formula, case, functional, remark, D_0 [eV]
the gas-phase dissociation NbF5(NMe3) → NbF4(NMe3) + F, -, r2SCAN-D4//ωB97X-D3(BJ), not checked against measurements, 5.63
gas-phase dissociation Hf(NMe2)3(OAc) → Hf(NMe2)2(OAc) + NMe2, -, PBE0-D3(BJ)//ωB97X-D3(BJ), not checked against measurements, 4.02
gas-phase removal of the THF ligand from W(CO)4(thf) to give bare W(CO)4, thf: tetrahydrofuran, r2SCAN-D4//ωB97X-D3(BJ), not checked against measurements, 1.59
gas-phase dissociation P(NH2)(OtBu)2 → P(OtBu)2 + NH2, -, ωB97M-V//ωB97X-D3(BJ), not checked against measurements, 3.64
gas-phase dissociation Ti(OMe)4(NHMe2) → Ti(OMe)4 + HNMe2, -, PBE0-D3(BJ)//ωB97X-D3(BJ), not checked against measurements, 0.55
gas-phase dissociation Hf(allyl)(NMe2)3 → Hf(NMe2)3 + allyl, -, r2SCAN-D4//ωB97X-D3(BJ), not checked against measurements, 2.75
the gas-phase dissociation LaCp2Br → LaCp2 + Br, -, PBE0-D3(BJ)//ωB97X-D3(BJ), not checked against measurements, 4.71
dissociation of gaseous Ni(CO)3(NH3) into Ni(CO)3 and NH3, -, CCSD(T)//ωB97X-D3(BJ), not checked against measurements; some of this molecule's thresholds have a large triples correction, 0.81
gas-phase dissociation CrCp(CO)(NO) → Cr(CO)(NO) + Cp, -, B2GP-PLYP-D3(BJ)//ωB97X-D3(BJ), not checked against measurements, 3.50
gas-phase dissociation CrCpF → CrCp + F, -, PBE0-D3(BJ)//ωB97X-D3(BJ), not checked against measurements, 5.57
gas-phase dissociation GeMe3(NCO) → GeMe2(NCO) + CH3, -, CCSD(T)//ωB97X-D3(BJ), not checked against measurements, 3.49
the gas-phase dissociation InCl3(NCMe) → InCl2(NCMe) + Cl, NCMe: acetonitrile, CCSD(T)//ωB97X-D3(BJ), not checked against measurements, 4.00
dissociation of gaseous Cr(CO)5(N2) into Cr(CO)5 and N2, -, ωB97M-V//ωB97X-D3(BJ), not checked against measurements, 0.80
gas-phase dissociation Ti(NH2)3(NMe2) → Ti(NH2)2(NMe2) + NH2, -, CCSD(T)//ωB97X-D3(BJ), not checked against measurements, 3.86
gas-phase dissociation AlCl2(NEt2) → AlCl2 + NEt2, -, CCSD(T)//ωB97X-D3(BJ), not checked against measurements, 4.05
the gas-phase dissociation Ni(Me-amd)2 → Ni(Me-amd) + Me-amd, "Me-amd: N,N'-dimethylacetamidinato", PBE0-D3(BJ)//ωB97X-D3(BJ), not checked against measurements, 3.56